Calculated properties

According to TASK, antifluorite ReK2Cl6 (+3% [001] uniaxial strain) (remark: not the ground state) has a maximum local spin moment of 2.469 Bohr magnetons. In experiments on unstrained ReK2Cl6 (Fm-3m), the ordered moment is 2.6 μB (for Re, 4.2 K).
According to DFT-HSE06, NiGeO3 [Cmcm, orthorhombic] has a net magnetization of 0.40 μB per atom.
At the PBE+U level, CrCs2O3 [Cmce, orthorhombic] shows a net magnetization of 0.00 μB per atom.
At the PET-OMAD-S (machine-learned potential) level, AuAlGeSe4 [I-4] shows a lowest optical phonon frequency at Γ (imaginary shown as negative) of 35.53 cm^-1.
At the DFT-r2SCAN level, ZnCdMgS3 [P63mc, hexagonal] shows a me* of 0.20 m0.
According to DFT-PBEsol, Mo4WNb2 [Fmm2, orthorhombic] (P = 6 GPa) has a calculated energy band gap of 0.00 eV.
At the DFT-r2SCAN level, TiAu6Sn [C2/m] (+1.5% biaxial strain in the (001) plane) shows a density of states within about 0.2 eV of the Fermi energy of 0.471 states/eV per atom, an E(ε) − E(0) of 2.023 meV per atom and a half-trace of the in-plane stress tensor (compression negative) of 1.296 GPa.
According to DFT-PBEsol, Co6FeGe [P-6m2, hexagonal] has a net magnetization of 1.28 μB per atom.
At the DFT-PBEsol level, FeSc2C2 [C2/m, monoclinic] shows a net magnetization of 0.10 μB per atom.
According to optB88-vdW, C8H10N2 [P21/c, monoclinic] (P = 4 GPa) has a directional harmonic mean hole mass ⟨1/mh*⟩⁻¹ of 1.411 m0.
According to AM05, Ti2Ag3 [I4/mmm] (at 15 GPa) has a density of states within about 0.2 eV of the Fermi energy of 1.191 states/eV per atom, a spin polarization near the Fermi level of -4.01 % and a maximum local spin moment of 0.148 Bohr magnetons.
At the GW (G₀W₀@PBE) level, AlSb [F-43m] shows a calculated direct band gap of 2.244 eV. Measurements on it find a smallest direct gap of 2.22 eV (single crystal, 300 K, p-type, electroreflectance).
According to rev-vdW-DF2, PtNb2S6 [C2/m] (+1.2% biaxial strain in the (001) plane) has a density of states within about 0.2 eV of the Fermi energy of 0.149 states/eV per atom, an E(ε) − E(0) of 1.641 meV per atom and a half-trace of the in-plane stress tensor (compression negative) of 1.352 GPa.
According to MACE-MPA-0 (machine-learned potential), Mn2Co2Al7 [C2/m] (+2% biaxial strain in the (001) plane) has an E(ε) − E(0) of 6.700 meV per atom and a half-trace of the in-plane stress tensor (compression negative) of 3.855 GPa.
At the GLLB-SC level, InCdRbI4Br2 [C2, monoclinic] shows a calculated energy band gap of 3.61 eV.
According to DFT (LDA), AgCs2SiBr5Cl [I4mm, tetragonal] has a density of states within about 0.2 eV of the Fermi energy of 0.111 states/eV per atom.